Crystal; System; Functional; Remark; Result
aqueous reaction H15FSi10 (SMILES F[Si]12[SiH2][SiH]3[SiH2][SiH]([SiH2][SiH]([SiH2]3)[SiH2]1)[SiH2]2) + S(O)2(OH)(OOH) → H15FOSi10 (SMILES F[Si]12O[SiH2][SiH]3[SiH2][SiH]([SiH2][SiH]([SiH2]3)[SiH2]1)[SiH2]2) + H2SO4; 1 M undissociated species in pure water, implicit solvent only; r2SCAN-D4/SMD//B3LYP-D4; checked against only a few measurements; ΔG_rxn at 25 °C -503.4 kJ mol⁻¹
solution-phase reaction S(O)₂(OH)(OOH) + GeH₂(SiH₃)₂ → H₂SO₄ + GeH(OH)(SiH₃)₂ (solvent: water); 1 M undissociated species in pure water, implicit solvent only; r2SCAN-D4/SMD//B3LYP-D4; checked against only a few measurements; ΔG_rxn at 25 °C -357.2 kJ mol⁻¹
the aqueous reaction HF + Si(OH)3(CH2SiF3) → Si(OH)3(CH3) + SiF4; undissociated molecules at 1 mol/L in pure water, no explicit solvent; ωB97M-V/SMD//B3LYP-D4; "checked against only a few measurements; the continuum hydrates HF too weakly"; "ΔG_rxn at 25 °C -95.5 kJ mol⁻¹; ΔE_elec of reaction -86.3 kJ mol⁻¹"
formation of [BH₄]⁻ and SiF₃(OH) from [SiF₃(BH₃)]⁻ and H₂O in aqueous solution; 1 M undissociated species in pure water, implicit solvent only; LC-ωPBE-D3(BJ)/SMD//B3LYP-D4; checked against only a few measurements; ΔG_rxn at 25 °C -42.0 kJ mol⁻¹
aqueous reaction H3PO4 + Ga(OH)2(NHGaF2(H2O))(H2O) → P(O)(OH)2(OGaF2(H2O)) + Ga(OH)2(NH2)(H2O); 1 M undissociated species in pure water, implicit solvent only; PBE0-D3(BJ)/SMD//B3LYP-D4; checked against only a few measurements; ΔG_rxn at 25 °C -27.2 kJ mol⁻¹
aqueous reaction H4F2N2Si2 (SMILES F[Si]1(F)N[SiH2]N1) + H3PO4 → SiF2(NHSiH2NH2)(OP(O)(OH)2); 1 M undissociated species in pure water, implicit solvent only; r2SCAN-D4/SMD//B3LYP-D4; checked against only a few measurements; ΔG_rxn at 25 °C -121.5 kJ mol⁻¹
aqueous reaction H10F2N4Si4 (SMILES F[Si]1(F)N[SiH2]N[SiH2]N[SiH2]N1) + H2O → SiF2(OH)(NHSiH2NHSiH2NHSiH2NH2); 1 M undissociated species in pure water, implicit solvent only; ωB97M-V/C-PCM//B3LYP-D4; checked against only a few measurements; ΔG_rxn at 25 °C -20.2 kJ mol⁻¹
the aqueous reaction SiF3(N(CH3)2) + H3PO4 → CH3(NHCH3) + SiF3(OP(O)(OH)2); undissociated molecules at 1 mol/L in pure water, no explicit solvent; DLPNO-CCSD(T)/CBS//B3LYP-D4 plus ωB97M-V/SMD solvation; checked against only a few measurements; ΔG_rxn at 25 °C -26.6 kJ mol⁻¹